bare TiN(100) surface, reaction [C4H7O]* + Mo(cht)(CO)3 → [C4H7O]Mo(cht)(CO)2* + CO (Mo(cht)(CO)3 = tricarbonyl(cycloheptatriene)molybdenum) at a full inhibitor layer of butanal (bound by butanal → C4H7O* + ½ H2; 5.6 per nm²), 1.78 nm² cell, gas at 10 Pa | transition-state theory on optB88-vdW//r2SCAN+rVV10 (remark: not checked against measurements; a spectator ligand has slipped on or left its metal; its electronic state is in doubt; with estimated vibrations) | log10 of the site-normalized net reaction rate in s⁻¹ at 150 °C, with competing channels neglected -30.4 | log10 of the site-normalized net reaction rate in s⁻¹ at 250 °C, with competing channels neglected -25.2 | log10 of the site-normalized net reaction rate in s⁻¹ at 350 °C, with competing channels neglected -21.7
methyl-terminated amorphous SiO2 with residual OH (2.8 Si-CH3 and 1.4 OH per nm²), a model of SiOCH, reaction OH* + BuSH → SBu* + H2O (BuSH = butanethiol), 1.45 nm² cell, gas at 10 Pa | transition-state theory on HSE06-D3(BJ)//r2SCAN+rVV10 (remark: r2SCAN+rVV10 missed its lab check on sticking probabilities; one patch of a glass that a learned potential made; the slab may have a lower form; with estimated vibrations) | log10 of the site-normalized net reaction rate in s⁻¹ at 150 °C, with competing channels neglected -12.4 | log10 of the site-normalized net reaction rate in s⁻¹ at 250 °C, with competing channels neglected -10.3 | log10 of the site-normalized net reaction rate in s⁻¹ at 350 °C, with competing channels neglected -8.8 | log10 of the site-normalized net reaction rate in s⁻¹ at 450 °C, with competing channels neglected -7.8